Simulation summary

| compound | space group | system | functional | remark | specific surface energy [J m-2] |
|---|---|---|---|---|---|
| CoPtNi2 | P4mm | (110) surface, 3.7 Å film | GGA-PBEsol | - | 2.50 |
| BaIr2BAs | I4mm | (100) surface, 6.0 Å film | PET-OMAD-S (machine-learned potential) | - | 1.40 |
| BiMg8(100) surface | I4/mmm, tetragonal | 14.6 Å film | r2SCAN+SOC | doubtful: it includes the strain energy of another functional's geometry | 0.75 |
| MoGe2O6(001) surface | C2/c, monoclinic | 10.6 Å film | SevenNet-l3i5 (machine-learned potential) | - | 0.90 |
| CoFeLa2CGe2(010) surface | Cm, monoclinic | 8.0 Å film | PET-OMat-S (machine-learned potential) | - | 1.41 |
| TaNb2CrN2 | P4/nmm | (100) surface, 4.6 Å film | HSE06 | doubtful: it includes the strain energy of another functional's geometry | 2.92 |
| CdK2SbH(100) surface | P2_1/m, monoclinic | 7.1 Å film | LAK | doubtful: it includes the strain energy of another functional's geometry | 0.18 |
| MgSc5Zn4 | P4/mmm | (101) surface, 9.7 Å film | r²SCAN | - | 1.52 |
| AlCaSiH(11-20) surface | P3m1, trigonal | 10.3 Å film | HSE06 | - | 0.99 |
| PdBaO3(100) surface | C2/m, monoclinic | 9.7 Å film | SOGGA | doubtful: it includes the strain energy of another functional's geometry | 0.45 |
| BaSr4Ca | P4/mmm | (101) surface, 13.3 Å film | r2SCAN+SOC | doubtful: it includes the strain energy of another functional's geometry | 0.42 |
| MgPd4Sn2 | R-3m | (0001) surface, 7.2 Å film | HISS | doubtful: it includes the strain energy of another functional's geometry | 0.63 |